Computed values

glassy Ga2O3, Ga atom (bonded to 5 O; 3.93 Å from the defect) at interstitial H (charge -1; as H on metal; nearest metals Ga at 1.6 Å, Ga at 2.8 Å, Ga at 2.9 Å, Ga at 3.0 Å and Ga at 3.2 Å) by LAK on r2SCAN geometries (remark: such values missed their lab check; a learned potential made the glass; usually not the lowest form at this charge) → ⁷¹Ga QCC (C_Q) 16.2 MHz
one Ti atom on free-standing pristine monolayer 1H-MoS2, at 6% biaxial tension by r2SCAN+rVV10 (remark: not checked against measurements; may not be converged; a trap on the path costs more to leave; the highest hop lies on one face, not in the crossing) → penetration barrier through the sheet from the landing site 0.25 eV
clean Ge(100)-p(2×2) buckled-dimer surface after addition of 1.6 HCl per nm², recoil ejection of Cl from the surface, kick along the outward normal to the Cl atom, which has 1 Cl-Ge bond to the surface and is outermost, 1.28 nm² cell at 0 K by r2SCAN molecular dynamics (remark: this method missed its lab check on differences between elements' cohesive energies; from the kinematics of one elastic head-on hit from behind, so not a sputtering threshold) → lowest helium ion kinetic energy that can impart the threshold recoil 10.8 eV, lowest neon ion kinetic energy that can impart the threshold recoil 4.27 eV, lowest argon ion kinetic energy that can impart the threshold recoil 3.96 eV, lowest krypton ion kinetic energy that can impart the threshold recoil 4.72 eV, lowest xenon ion kinetic energy that can impart the threshold recoil 5.89 eV, electron energy at which the maximum energy transfer T_max equals the threshold recoil energy 60.2 keV
Si (silicon), Au on a lattice site neighboring Ga on a lattice site, net spin 1 μB at charge +1 and 2 μB at charge 0 by DD-r2SCAN (remark: the spin is unsure; such barriers missed their lab check, and real ones can be far lower) → E_b (Marcus), hole capture, q = 0 0.05 eV
InP (space group F-43m), Ni on In's site at the P core of the Lomer edge dislocation, Burgers vector 1/2⟨110⟩, line along ⟨110⟩, glide plane (001), core structure: 5/7 ring, one defect per 16.7 Å of line by r2SCAN (remark: this method missed its lab check in Si; includes the potential of a charged line, which depends on the cell; the crystal between the cell's cores is strongly sheared) → binding energy to the dislocation (positive = attractive) at a Fermi level 0.37 eV above the VBM 0.86 eV, binding energy to the dislocation (positive = attractive) at a Fermi level 0.61 eV above the VBM 0.89 eV
hydroxylated MgO(111), with 13.1 bridging OH per nm², recoil ejection of OH from the surface, kick along the outward normal to the group OH as a whole, which has 3 O-Mg bonds to the surface and whose O lies 0.96 Å below the highest atom, 0.91 nm² cell at 0 K, one trajectory after a recoil of 6.9 eV by r2SCAN molecular dynamics (remark: the fragment may still share charge with the slab where its flight was stopped) → normal translational energy of OH at t = 6.21 fs 6.04 eV, normal translational energy of OH at t = 13.02 fs 4.81 eV, normal translational energy of OH at t = 19.26 fs 4.10 eV, normal translational energy of OH at t = 27.44 fs 3.43 eV, normal translational energy of OH at t = 36.31 fs 2.82 eV, normal translational energy of OH at t = 45.31 fs 2.42 eV
cubic diamond (carbon), Ge on a lattice site neighboring Mg on a lattice site, net spin 1 μB at charge -1 and 0 μB at charge -2 by r2SCAN (remark: it has rearranged away from the named sites; the pair isn't bound at some charges; one charge would lose its carrier to a band; such energies were too low in their lab check) → vertical electron photoionization energy of the defect in charge state -2 0.32 eV, E_em for hole capture at q = -2 (vertical, if radiative) 4.04 eV
α-quartz silicon dioxide, missing Si atom neighboring an interstitial H atom, net spin 1 μB at charge -2 and 0 μB at charge -3, in a metastable form at charge -2 by HISS (remark: one charge is never the lowest (negative U); an unsure charge correction; such values missed their lab check) → classical (Franck-Condon) emission energy for radiative electron capture at charge -2 2.53 eV, vertical electron photoionization energy of the defect in charge state -3 5.43 eV, E_em for hole capture at q = -3 (vertical, if radiative) 3.54 eV, vertical absorption energy for exciting a valence band electron to the defect at charge -2 6.44 eV
a-Si3N4 surface at coverages of 4.3 nm⁻² for NH2 and 4.3 nm⁻² for NH, etch step (*N)2(*NH)Si(OH) + H2O(g) → (*N)(*NH)Si(OH)2 + *NH (H2O breaking the Si-N back bond (to *N)), at the Si that starts bonded to O at 1.64, N at 1.71, N at 1.79 and N at 1.86 Å, whose 1.86 Å bond breaks, 1.16 nm² cell by RPBE//r2SCAN+rVV10 (remark: not checked against measurements; one patch of a glass that a learned potential made; one site of one small amorphous model; the surface is metastable, as it has a lower form) → reactant adsorption energy (negative if bound) -0.36 eV
K_i in amorphous Pd80Si20, relaxed from the largest voids, mean over sites by r2SCAN (remark: a learned potential made the glass) → Bader charge of K at the transition state of the easiest hop 0.65 e, volume of the Bader basin of K at the easiest hop's saddle 14.1 Å^3, atomic magnetic moment of K at the saddle of the minimum-barrier hop 0 μ_B, shortest interatomic distance to K at the saddle point of the minimum-barrier jump 2.71 Å
HF-induced Si-Br cleavage in Si(SiH3)3-Br (halogen-etched Si cluster model, aqueous), 6 further explicit waters, etchant at 1 mol/L, associative path by r2SCAN-D4/SMD//B3LYP-D4 (remark: this method missed its lab check; the change with temperature is unreliable; rough, as its top isn't a saddle) → log10 of the Eyring rate constant per bond (s⁻¹) at 80 °C and 1 M etchant 6.6
threefold-coordinated N with a dangling bond (bonded to three Ga) near the HfO2/GaN(0001) interface, 1.2 Å into the GaN from interface 2, the N face, (000-1), of GaN against HfO2, total charge +1, reaction: among the atoms of N-H + H on an anion, a step that breaks N-H and O-H and forms N-H and O-H by HISS (remark: one path at one site in one model; a more direct path may be much lower; not checked against measurements) → energy of the transition structure minus the summed energies of a lone neutral dangling bond, a gas-phase H2 molecule and a hole at the GaN VB maximum -3.08 eV